Computed values

LDA gives a neutral La vacancy (site 2 of 2) in La6NSe3S2 in C2/m (36-atom cell) a N(E) within ~0.4 eV of E$_{F}$ of 0.370 states/eV per atom.

r²SCAN predicts that the (11-20) surface of Hf4InC2Sb in P-6m2 (5.0 Å film) has a mean nearest-neighbour (NN) spacing of 2.373 angstrom, a film thickness t from the outermost nuclear positions of 4.264 angstrom and a minimum interatomic distance of 2.132 angstrom.

r²SCAN predicts that a substitutional Ni impurity at the Co site in Co$_{3}$CrTa$_{2}$ in R$\bar{3}$m (sublattice concentration 1/12) has a substitution energy E$_{sub}$ of -0.05 eV.

HSE06 predicts that AlGaMgSe$_{3}$Te in P1 has a V/N of 27.3 A^3/atom.